When MgZnO2 (space group I41/amd) is calculated with MACE-MPA-0 (machine-learned potential), the E$_{form}$ is -2.14 eV/atom.

We ran LDA on Ti3Mo3Ge5 (space group Cm) and found that its E$_{form}$ is -0.01 eV/atom.

We ran PBEsol on ordered Cd$_{0.5}$Zn$_{0.5}$S (space group P$\bar{4}$m2, no. 115) and found that its E$_{form}$ is -0.71 eV/atom.

When ordered Ta$_{0.375}$Nb$_{0.625}$ (space group Pmmm, no. 47) is calculated with MACE-MPA-0 (machine-learned potential), the E$_{form}$ is 0.00 eV/atom.

We ran PBE on TaWN$_2$ (space group P$\bar{3}$m1, no. 164) and found that its E$_{form}$ is -0.56 eV/atom.

When Ga$_4$Al$_2$PAs$_5$ (space group Cm, no. 8) is calculated with r²SCAN (remark: doubtful: it includes the strain energy of another functional's geometry), the E$_{form}$ is -0.52 eV/atom.

When KBiTi$_2$O$_6$ (space group Pmm2, no. 25) is calculated with r²SCAN (remark: doubtful: it includes the strain energy of another functional's geometry), the E$_{form}$ is -2.71 eV/atom.

When a nanosheet of NbSnS$_4$ is calculated with WC (remark: doubtful: it includes the strain energy of another functional's geometry), the E$_{form}$ is -0.69 eV/atom.

We ran SevenNet-l3i5 (machine-learned potential) on In$_2$SnO$_5$ (space group Pnma, no. 62) and found that its E$_{form}$ is -1.45 eV/atom.

We ran PET-OMAD-S (machine-learned potential) on ordered GaTe$_{0.5}$S$_{0.5}$ (space group R$\bar{3}$m, no. 166) and found that its E$_{form}$ is -0.28 eV/atom.

We ran PBE on Ag$_3$I$_2$Br (space group P$\bar{6}$m2, no. 187) and found that its E$_{form}$ is -0.27 eV/atom.

When scandium niobate (ScNbO$_4$) (space group P$\bar{4}$m2, no. 115) is calculated with r²SCAN+D3(BJ)-ATM, the E$_{form}$ is -3.26 eV/atom.

When Cd$_2$HgF$_6$ (space group C2/c, no. 15) is calculated with LDA, the E$_{form}$ is -2.28 eV/atom.

When Co2RuSi6 (space group P-3m1) is calculated with MACE-MPA-0 (machine-learned potential), the E$_{form}$ is -0.41 eV/atom.

We ran PET-MAD-S 1.6 (machine-learned potential) on TiNb2MoN4 (space group P3m1) and found that its E$_{form}$ is -1.20 eV/atom.

When BaLi$_4$La (space group F$\bar{4}$3m, no. 216) is calculated with PBE (remark: doubtful: it includes the strain energy of another functional's geometry), the E$_{form}$ is 0.08 eV/atom.